Computed values

At the r²SCAN level, tetragonal Ba6Ga2O10 [I4/m, tetragonal] (temperature: 300) shows a maximum directional lattice thermal conductivity at room temperature from the Boltzmann transport equation with r2SCAN of 1.73 W m⁻¹ K⁻¹, an average lattice thermal conductivity κ_L at room temperature without isotope scattering (Boltzmann transport equation, r2SCAN) of 1.62 W m⁻¹ K⁻¹, a four-phonon scattering fraction for heat-carrying modes at room temperature from the Boltzmann transport equation with r2SCAN of 13.0 %, a phonon mean-free-path at a normalised accumulated thermal conductivity of 0.5 at room temperature (Peierls–Boltzmann equation, r²SCAN) of 9.7 nm, a BTE-calculated LTC along the a axis at room temperature using r2SCAN of 1.56 W m⁻¹ K⁻¹ and a lattice thermal conductivity along the b axis at room temperature (BTE, r2SCAN) of 1.56 W m⁻¹ K⁻¹.
At the Meep, on r2SCAN level, tetragonal FeV2B2 [P4/mbm, tetragonal] shows a wire-grid polarizer extinction ratio at 248 nm of 31.5 dB and a wire grid polarizer transmission (248 nm) of 47 %.